Calculated properties

- amorphous GaZnO_x (Ga/Zn = 1/5), Zn atom (bonded to 4 O; 3.69 Å from the defect) at interstitial H (charge -1; as a hydroxyl; nearest metals Ga at 2.4 Å, Zn at 2.4 Å, Zn at 2.8 Å, Zn at 3.0 Å and Zn at 3.1 Å): r²SCAN (remark: such values missed their lab check; a learned potential made the glass; metals trap two of the electrons, and in HSE06 such forms are almost never as stable as charge +1; includes a lasting rearrangement of the glass) quadrupole coupling C_Q of ⁶⁷Zn 8.6 MHz, field-gradient asymmetry η 0.72